{"formula": "(101̄0)-oriented Sc₂YS₃ surface", "sg": "#164", "case": "9.6 Å thick layer", "xc": "DFT (LDA)", "remark": "doubtful: it includes the strain energy of another functional's geometry", "surface energy [J/m2]": 1.5}
{"formula": "CrZr₂HfN₄", "sg": "#119", "xc": "DFT (r2SCAN)", "electronic DOS in a window of about ±0.4 eV centered on the Fermi energy [states/eV per atom]": 0.320, "DOS spin polarization near EF [%]": 27.84, "highest spin magnetic moment among all atomic sites [μ_B]": 2.913}
{"formula": "Pb4SSe2Te", "sg": "P2/m", "case": "neutral Se-on-S antisite, 32-atom cell, from the pure elements", "xc": "DFT-PBEsol", "E_form [eV]": -0.1}
{"formula": "Al₃In₃PAs₅", "sg": "#6", "case": "Zn_Al (next to 3 As and 1 P), 1-in-6 replacement", "xc": "DFT (r2SCAN)", "a-axis length [Å]": 7.174, "unit-cell parameter b [Å]": 4.093, "cell length c [Å]": 10.22, "⟨d⟩ from the doped site to its 4 NNs [Å]": 2.474, "volume change per atom [%]": -0.359}